Calculated properties

According to r2SCAN meta-GGA, ordered Ge0.5Sn0.5C (P3m1) has a theoretical band gap of 0.00 eV.

At the PW91 level, R-Nb2O5 (C2/m) (+1% uniaxial strain along [100]) shows an electron effective mass of 0.66 m_e. Experimentally, unstrained Nb2O5 (phase not stated) has an electron mass of 3 m_e (density-of-states).

According to rSCAN, a two-dimensional (2D) nanosheet of SnSe (remark: doubtful) has an ionization potential of 5.72 eV.

At the PET-OMAD-S (machine-learned potential) level, A15 Mo3Ge (Pm-3n) shows a formation energy of -0.21 eV/atom. Measurements on Mo3Ge (Pm-3n) find a formation enthalpy of -21 kJ/mol.

According to PBE0, HfSiC2 (R3m) has a theoretical band gap of 2.73 eV.

At the HSE06 hybrid DFT level, Ba3ZrTi2O9 (Pmm2) shows a theoretical smallest direct gap of 4.000 eV.

According to MACE-MPA-0 (machine-learned potential), BaSrTi2S6 (P-6m2) has a lowest optical phonon at the zone centre (negative if imaginary) of -91.82 cm⁻¹.

At the r2SCAN meta-GGA level, LiCaAlP2 (Pmmm) (-2.25% (001) biaxial strain) shows a density of states within about 0.2 eV of the Fermi level of 0.474 states/eV per atom.